First-principles data

With DFT (PBEsol), we obtain for Ta₄Nb₂N₃ (space group #8) (ε_biax = -1% in the (001) plane) a DOS within ~0.2 eV of E_F of 0.357 states/eV per atom and a mean in-plane normal stress in the tension-positive convention of -4.709 GPa.
Calculations on CuIn₄ (space group #139) (under uniaxial strain of -3% in the [100] direction) with RPBE yield a DOS within ~0.2 eV of E_F of 0.411 states/eV per atom.
Calculations on Pd₃Al (space group #221) with vdW-DF yield a DOS within ~0.2 eV of E_F of 0.788 states/eV per atom and a Fermi velocity averaged over the Fermi surface of 3.441 10⁵ m/s.
With DFT-LDA, we obtain for BaAu5 (space group P6/mmm) (+4.5% uniaxial strain along [1-100], other dimensions held) (remark: doubtful: the k-mesh, or the interpolation on it, may be too coarse) a DOS within ~0.2 eV of E_F of 0.462 states/eV per atom.
With r2SCAN+rVV10, we obtain for Hf₃P₂S₃ (space group #189) (uniaxial [112̄0] strain of +3.6%, laterally clamped) a DOS within ~0.2 eV of E_F of 0.126 states/eV per atom.
With DFT (PBE), we obtain for LiCaAgAl (space group #216) (5 GPa) a DOS within ~0.2 eV of E_F of 0.544 states/eV per atom and a Fermi velocity averaged over the Fermi surface of 4.691 10⁵ m/s.
Calculations on Fe (space group #225) with DFT-LDA (remark: doubtful) yield a DOS within ~0.2 eV of E_F of 1.605 states/eV per atom and a Fermi velocity averaged over the Fermi surface of 3.806 10⁵ m/s.
Calculations on Cu₂HfVO₄ (space group #123) (same cell size and shape as Li₂HfVO₄) with DFT (PBEsol) yield a DOS within ~0.2 eV of E_F of 0.323 states/eV per atom, a spin polarization near E_F of 41.78 % and a largest on-site spin moment of 1.950 μB.
With PW91, we obtain for MnFePd₂ (space group #47) (same cell size and shape as MnFeNi₂) a DOS within ~0.2 eV of E_F of 0.753 states/eV per atom, a Fermi velocity averaged over the Fermi surface of 3.616 10⁵ m/s, a spin polarization near E_F of -45.90 % and a largest on-site spin moment of 3.502 μB.
With SCAN, we obtain for YbReMnSb₂ (space group #156) (under uniaxial strain of -0.75% in the [0001] direction) (remark: doubtful; 4f moments left out) a DOS within ~0.2 eV of E_F of 0.554 states/eV per atom, a spin polarization near E_F of 44.85 % and a largest on-site spin moment of 3.330 μB.
With PBE+D4, we obtain for B4N3As (space group Pmm2) (+0.5% biaxial strain in the (100) plane) a DOS within ~0.2 eV of E_F of 0.050 states/eV per atom.
Calculations on Zr₂CN (space group #166) with r2SCAN meta-GGA yield a DOS within ~0.2 eV of E_F of 0.244 states/eV per atom and a Fermi velocity averaged over the Fermi surface of 8.558 10⁵ m/s.
With PBE+D3(BJ), we obtain for InGaAsSb (space group #160) (+3% biaxial strain in (0001), no Poisson relaxation) a DOS within ~0.2 eV of E_F of 0.096 states/eV per atom.
With DFT (PBEsol), we obtain for SnSiGe₂ (space group #160) (ε_biax = +2% in the (101̄0) plane) a DOS within ~0.2 eV of E_F of 0.068 states/eV per atom, an E_strained − E_unstrained of 7.546 meV per atom and a mean in-plane normal stress in the tension-positive convention of 2.421 GPa.
Calculations on Re₂AuGa (space group #123) with r2SCAN meta-GGA yield a DOS within ~0.2 eV of E_F of 0.745 states/eV per atom and a Fermi velocity averaged over the Fermi surface of 4.765 10⁵ m/s.
Calculations on AuSbAsBr (space group R3m) with DFT (PBEsol) yield a DOS within ~0.2 eV of E_F of 0.628 states/eV per atom and a Fermi velocity averaged over the Fermi surface of 5.314 10⁵ m/s.
With RPBE, we obtain for Hf₃Ti₂N₅ (space group #166) (ε_biax = -0.8% in the (0001) plane) a DOS within ~0.2 eV of E_F of 0.393 states/eV per atom.
With SCAN, we obtain for BiNbTe₄ (space group #187) a DOS within ~0.2 eV of E_F of 0.835 states/eV per atom.
Calculations on PtCu (space group #99) (under uniaxial strain of -4.5% in the [100] direction) with r2SCAN meta-GGA yield a DOS within ~0.2 eV of E_F of 0.659 states/eV per atom.
With RPBE, we obtain for CdTiO₂Se (space group #123) a DOS within ~0.2 eV of E_F of 0.162 states/eV per atom, an isotropic shear modulus μ (Hill approximation) of 53.68 GPa, a polycrystalline Young's modulus (Hill) of 136.2 GPa, a single-crystal elastic constant C11 of 312.3 GPa, a single-crystal elastic constant C12 of 108.6 GPa and a single-crystal elastic constant C13 of 25.20 GPa.
Calculations on CdTe (space group #194) with revTPSS (remark: doubtful) yield a DOS within ~0.2 eV of E_F of 0.181 states/eV per atom.
With DFT (PBEsol), we obtain for full-Heusler MnPd₂Ge (ε_biax = +1.5% in the (001) plane) a DOS within ~0.2 eV of E_F of 0.514 states/eV per atom, a Fermi velocity averaged over the Fermi surface of 5.415 10⁵ m/s, a spin polarization near E_F of -12.46 %, a largest on-site spin moment of 3.764 μB, an E_strained − E_unstrained of 0.201 meV per atom and a mean in-plane normal stress in the tension-positive convention of 0.352 GPa.
With LDA (VWN), we obtain for TiNbAl6 (space group Cmmm) (-0.5% uniaxial strain along [100]) a DOS within ~0.2 eV of E_F of 0.321 states/eV per atom.
With DFT (PBE), we obtain for NdFe2Sb2 (space group I4/mmm) a DOS within ~0.2 eV of E_F of 1.478 states/eV per atom, a spin polarization near E_F of 62.61 % and a largest on-site spin moment of 3.273 μB.